{"formula": "nickel metaphosphate", "sg": "C2/c", "xc": "r2SCAN+U", "Néel temperature T_N [K]": 14, "molecular-field ordering temperature [K]": 20, "Weiss temperature [K]": 0.75, "bandwidth of spin-wave excitations [meV]": 7.8, "maximum spin-wave velocity [km/s]": 1.8, "lowest spin-wave speed c_min [km/s]": 0.95}
{"formula": "LiGd2MoO6", "sg": "C2/m", "xc": "r2SCAN+U", "O 2p orbital occupancy per atom": 4.9, "centroid of the occupied O 2p PDOS (E_VBM = 0) [eV]": -3.53}
{"formula": "Dy2Ti3Si4", "sg": "P41212", "xc": "r²SCAN", "interband imaginary permittivity ε″ at 0.5 eV": 67, "interband imaginary permittivity ε″ at 0.75 eV": 42, "interband imaginary permittivity ε″ at 1 eV": 25, "interband imaginary permittivity ε″ at 1.25 eV": 18, "interband imaginary permittivity ε″ at 1.5 eV": 19, "interband imaginary permittivity ε″ at 2 eV": 17}
{"formula": "Pt₃Zn₂Ga", "sg": "P3̄m1", "xc": "r²SCAN", "computed E_g (with SOC) [eV]": 0.00}
{"formula": "Sr4Au3Ge", "sg": "Pmm2", "xc": "r²SCAN", "interband imaginary permittivity ε″ at 3 eV": 7.5, "interband imaginary permittivity ε″ at 5 eV": 4.9}
{"formula": "Zr₂NbRu₅B₂", "sg": "P4/mbm", "xc": "r²SCAN", "DOS at the Fermi level [per eV per atom]": 0.27}
{"formula": "Co₃Ir", "sg": "Pmm2", "xc": "r²SCAN", "DOS at the Fermi level (SOC included) [per eV per atom]": 0.87, "cohesive energy E_c including the spin-orbit interaction [eV atom⁻¹]": 5.04}
{"formula": "Zr₂Ru₅AlSi₂", "sg": "P4/mbm", "xc": "r²SCAN", "plasma frequency [eV]": 2.44, "√⟨v_F²⟩ [×10⁵ m/s]": 3.28, "figure of merit ρ_0λ [×10⁻¹⁶ Ω m²]": 31.3, "lowest free-carrier plasma energy [eV]": 1.48, "ħω_p (max) [eV]": 3.67, "ρλ product along the best axis [×10⁻¹⁶ Ω m²]": 16.0}